DFT results

At the N12 level, a neutral vacancy on the S sublattice (V_S) in tetragonal GaHfS (space group P4/nmm) (simulation box of 48 atoms) shows a density of states within about 0.4 eV of the Fermi level of 0.383 states/eV per atom. At the HISS level, a neutral C interstitial (Cᵢ) in monoclinic Ta₅HfC₆ (space group C2/m) (simulation box of 36 atoms) shows a density of states within about 0.4 eV of the Fermi level of 0.209 states/eV per atom. At the r2SCAN+rVV10 level, K substituting for Zr in 1T-ZrTe2 (space group P-3m1) (1 in 9) shows a density of states within about 0.4 eV of the Fermi level of 0.347 states/eV per atom. According to optB86b-vdW, rhombohedral GaMg₃Ca₂ (space group R3̄m) has a density of states within about 0.4 eV of the Fermi level of 0.626 states/eV per atom. At the mBEEF level, G-phase Al₁₆Ni₇Ti₆ shows a density of states within about 0.4 eV of the Fermi level of 0.380 states/eV per atom. At the BLYP level, a Ga-for-Pt substitution (Ga_Pt) (10-fold site) in tetragonal Al₂₁Pt₈ (space group I4₁/a) (1 out of 16) shows a density of states within about 0.4 eV of the Fermi level of 0.230 states/eV per atom. At the DFT (r2SCAN) level, a Sb-for-Ta substitution (Sb_Ta) (site 2 of 4) in trigonal Nb₄Ta₄CN₃ (space group P3m1) (1 out of 16) shows a density of states within about 0.4 eV of the Fermi level of 0.426 states/eV per atom. According to hybrid DFT (HSE06), LaIrPdAs2 (space group P4/nmm) has a density of states within about 0.4 eV of the Fermi level of 0.317 states/eV per atom. At the DFT (PBEsol) level, a neutral vacancy on the Sb sublattice (V_Sb) (site 2 of 3) in tetragonal CuRh₃Ca₂Sb₄ (space group P4̄m2) (simulation box of 30 atoms) shows a density of states within about 0.4 eV of the Fermi level of 0.584 states/eV per atom. At the HSE12s level, Ta2RhAl3 (space group P63/mmc) shows a density of states within about 0.4 eV of the Fermi level of 0.479 states/eV per atom. At the DFT (r2SCAN) level, Cd substituting for Ge in NbGe2 (space group P3212) (1 in 18) shows a density of states within about 0.4 eV of the Fermi level of 0.326 states/eV per atom. At the DFT (r2SCAN) level, a neutral vacancy on the In sublattice (V_In) (site 2 of 2) in orthorhombic In₃CuAu₁₂ (space group Amm2) (simulation box of 32 atoms) shows a density of states within about 0.4 eV of the Fermi level of 0.303 states/eV per atom. According to DFT (PBEsol), tetragonal Sn₃InSe₄ (space group P4/mmm) has a density of states within about 0.4 eV of the Fermi level of 0.230 states/eV per atom. At the MS-B86bl level, a neutral Se-on-W antisite in TaWS2Se2 (space group P3m1) (24-atom cell) shows a density of states within about 0.4 eV of the Fermi level of 0.458 states/eV per atom. At the rev-vdW-DF2 level, a Mn-for-Ru substitution (Mn_Ru) in tetragonal IrRuLaB₂ (space group I4̄m2) (11.1% Mn-doped) shows a density of states within about 0.4 eV of the Fermi level of 0.423 states/eV per atom. According to TPSS, tetragonal PbSn₃Ni₈Yb₄ (space group P4/mmm) (remark: doubtful) has a density of states within about 0.4 eV of the Fermi level of 0.629 states/eV per atom. At the DFT (r2SCAN) level, a Zn-for-Al substitution (Zn_Al) (next to 3 Al, 1 Hf and 12 Mn) in trigonal Al₃Mn₈Hf (space group P3m1) (1 out of 9) (remark: doubtful: the cells may be in different spin or electronic states, so their differences needn't come from the stated change) shows a density of states within about 0.4 eV of the Fermi level of 0.775 states/eV per atom, a spin polarisation near the Fermi level of -14.72 %, a net spin moment of the cell of 21.1 μB and a largest spin moment on one atom of 3.345 μB. According to DFT (LDA), ZrNi2Si2 (space group Fmmm) has a density of states within about 0.4 eV of the Fermi level of 0.588 states/eV per atom. According to N12, a Sn-for-In substitution (Sn_In) (6-fold site) in trigonal InAgNi₂ (space group P3̄m1) (1 out of 9) has a density of states within about 0.4 eV of the Fermi level of 0.771 states/eV per atom. At the BLYP level, cubic TlLi₃ (space group Fm3̄m) shows a density of states within about 0.4 eV of the Fermi level of 0.401 states/eV per atom. According to TASK, neutral antisite In on the Ga sublattice (In_Ga) (site 1 of 2) in orthorhombic ordered BaIn₀.₅Ga₁.₅ (space group Fmmm) (simulation box of 24 atoms) has a density of states within about 0.4 eV of the Fermi level of 0.415 states/eV per atom. At the r2SCAN+SOC level, a neutral vacancy on the Y sublattice (V_Y) (15-fold site) in hexagonal Y₅Sb₃ (space group P6₃/mcm) (simulation box of 32 atoms) shows a density of states within about 0.4 eV of the Fermi level of 0.753 states/eV per atom. At the DFT (PBEsol) level, a neutral La vacancy in La2MnAuN (space group P4/mmm) (30-atom cell) (remark: doubtful) shows a density of states within about 0.4 eV of the Fermi level of 0.754 states/eV per atom, a spin polarisation near the Fermi level of -6.24 %, a net spin moment of the cell of 5.179 μB and a largest spin moment on one atom of 2.119 μB. According to r2SCAN+D3(BJ)+SOC, Sc2ZrIr9 (space group P4/mmm) has a density of states within about 0.4 eV of the Fermi level of 0.858 states/eV per atom. At the DFT (LDA) level, NbWS4 (space group Cm) shows a density of states within about 0.4 eV of the Fermi level of 0.367 states/eV per atom. According to OFR2, orthorhombic CoVAs (space group Pnma) has a density of states within about 0.4 eV of the Fermi level of 0.731 states/eV per atom, a spin polarisation near the Fermi level of 23.96 % and a largest spin moment on one atom of 0.863 μB. At the rVV10 level, a neutral Te-on-Pt antisite (next to 3 S and 3 Se) in Pt3S2Se2Te2 (space group P3m1) (36-atom cell) shows a density of states within about 0.4 eV of the Fermi level of 0.341 states/eV per atom. At the r2SCAN+rVV10 level, a neutral Se-on-As antisite in a sheet of MnAsSe4 (36-atom cell) shows a density of states within about 0.4 eV of the Fermi level of 0.261 states/eV per atom, a spin polarisation near the Fermi level of 13.14 %, a net spin moment of the cell of 15.02 μB and a largest spin moment on one atom of 3.144 μB. At the r2SCAN+D3(BJ) level, Ge substituting for Si (site 2 of 3) in SiC (space group C2) (1 in 15) (remark: doubtful: the cells may differ in a second way, such as a distortion that only some of them made, so their differences needn't come from the stated change) shows a density of states within about 0.4 eV of the Fermi level of 0.149 states/eV per atom. At the hybrid DFT (HSE06) level, a S-for-Se substitution (S_Se) in rhombohedral Tl₂Pd₃Se₂ (space group R3̄m) (1 out of 8) shows a density of states within about 0.4 eV of the Fermi level of 0.409 states/eV per atom. According to DFT (r2SCAN), monoclinic SnW₂Hf (space group P2₁/m) has a density of states within about 0.4 eV of the Fermi level of 0.483 states/eV per atom. At the hybrid DFT (HSE06) level, Au substituting for Pd in PtPd3Ga4 (space group R3) (1 in 12) shows a density of states within about 0.4 eV of the Fermi level of 0.154 states/eV per atom.